a-InGaZnO (In:Ga:Zn = 5:1:3), O atom (bonded to 3 In; 2.94 Å from the defect) at an O vacancy holding one H (charge +1; as H on metal; the missing O was bonded to 2 In and 2 Zn; nearest metals Zn at 1.7 Å, In at 2.5 Å, In at 2.7 Å, Zn at 2.8 Å and Ga at 3.1 Å) by HSE06 on r2SCAN geometries (remark: such values missed their lab check; a learned potential made the glass; includes a lasting rearrangement of the glass) => oxygen-17 quadrupolar coupling C_Q 4.43 MHz
a-InGaZnO (In:Ga:Zn = 1:1:2), O atom (bonded to 1 In, 1 Ga and 1 Zn; 2.93 Å from the defect) at interstitial H (charge -1; as H on metal; nearest metals Zn at 1.8 Å, In at 1.9 Å, Zn at 2.9 Å, Ga at 3.0 Å and Zn at 3.2 Å) by HSE06 on r2SCAN geometries (remark: such values missed their lab check; a learned potential made the glass; usually not the lowest form at this charge) => oxygen-17 quadrupolar coupling C_Q 5.39 MHz
a-InGaZnO (In:Ga:Zn = 2:2:1), O atom (bonded to 2 In and 1 Ga at 1.81 to 2.09 Å), sample 2, generated by quenching, no defect introduced by DFT (r2SCAN) (remark: such values missed their lab check; a learned potential made the glass) => oxygen-17 quadrupolar coupling C_Q 5.24 MHz, EFG tensor asymmetry 0.51
a-InGaZnO (In:Ga:Zn = 4:2:3), O atom (bonded to 1 In and 2 Zn at 1.89 to 2.13 Å), sample 3, generated by quenching, no defect introduced by DFT (r2SCAN) (remark: such values missed their lab check; a learned potential made the glass) => oxygen-17 quadrupolar coupling C_Q 5.48 MHz, EFG tensor asymmetry 0.40